{"compound": "LiBC2O4F2", "space_group": "Cmcm", "system": "Cl substituting for O (site 1 of 2), 1 in 16", "method": "DD-PBE0", "theoretical HOMO-LUMO energy gap ΔEHL [eV]": 5.410, "total spin moment per cell [μB]": 1, "maximum site-projected spin moment [μB]": 0.299}
{"compound": "Sn2AuPtSr", "space_group": "P4/nmm", "system": "(100)-oriented surface, 9.4 Å thick film", "method": "DFT (r2SCAN)", "vacuum work function [eV]": 3.99}
{"compound": "ordered Sn0.25Ge0.75", "space_group": "Pmm2", "method": "DFT (PBEsol)", "density of states within about 0.2 eV of the Fermi energy [states/eV per atom]": 0.068}
{"compound": "V3ZrC4", "space_group": "R-3m", "system": "neutral vacant C site (next to 3 V and 3 Zr), supercell of 32 atoms", "method": "r2SCAN+SOC", "density of states within about 0.4 eV of the Fermi energy [states/eV per atom]": 0.486}
{"compound": "GaRhMg4", "space_group": "I4/mcm", "system": "Zn-for-Ga substitution, 1-in-4 replacement", "method": "SevenNet-0 (machine-learned potential)", "substitutional energy [eV]": 0.29}
{"compound": "In5N2As3", "space_group": "Cm", "system": "S-for-N substitution, 1-in-6 replacement", "method": "DFT (r2SCAN)", "substitutional energy [eV]": -1.71}
{"compound": "InAg2Zr", "space_group": "Fm-3m", "system": "(110)-oriented surface, 7.1 Å thick film", "method": "DFT (PBEsol)", "density of states within about 0.2 eV of the Fermi energy [states/eV per atom]": 0.712}
{"compound": "HgCd2Mg3Te6", "space_group": "Cm", "system": "neutral antisite Hg on the Te sublattice (site 5 of 6), 36-site supercell, all Δμ = 0 relative to the elemental phases", "method": "DFT (r2SCAN)", "defect formation energy [eV]": 2.40}
{"compound": "Mg2Sc3Ag3", "space_group": "C2/m", "system": "neutral Sc vacancy (next to 8 Ag and 6 Sc), 32-atom cell, from the pure elements", "method": "DFT (PBEsol)", "remark": "doubtful: it relaxed to a cell whose proportions differ from the given one's by over 8%", "defect formation energy [eV]": 1.65}
{"compound": "A-type lanthanum sesquioxide", "system": "(10-11)-oriented surface, 8.9 Å thick film", "method": "SevenNet-0 (machine-learned potential)", "γ_surf [J m-2]": 0.82}
{"compound": "Sn5AuP4", "space_group": "I4/mmm", "system": "(110)-oriented surface, 11.1 Å thick film", "method": "hybrid DFT (HSE06)", "theoretical band gap [eV]": 0.00}
{"compound": "SnIr2Sr2", "space_group": "C2/c", "method": "DFT (r2SCAN)", "theoretical band gap [eV]": 0.00}
{"compound": "ordered CdS0.25Se0.75", "space_group": "Pmm2", "method": "DFT (r2SCAN)", "length of lattice vector a [Å]": 4.290, "b lattice parameter [Å]": 8.588, "c [Å]": 6.065}
{"compound": "ordered PbS0.2Se0.8", "space_group": "I4/m", "method": "PET-OMat-S (machine-learned potential)", "stiffness matrix element C44 [GPa]": 13.39, "Poisson's ratio νH in the Hill approximation": 0.282, "longitudinal sound velocity vl (polycrystalline) [km s⁻¹]": 3.122, "polycrystalline shear wave velocity [km s⁻¹]": 1.720, "Debye temperature (elastic) [K]": 184.9}
{"compound": "TcKO3", "space_group": "P21/m", "system": "(001)-oriented surface, 13.0 Å thick film", "method": "DFT (r2SCAN)", "electron affinity [eV]": 2.53}
{"compound": "V3SrO8", "space_group": "C2/m", "system": "(110)-oriented surface, 9.3 Å thick film", "method": "SOGGA", "maximum site-projected spin moment [μB]": 0.834}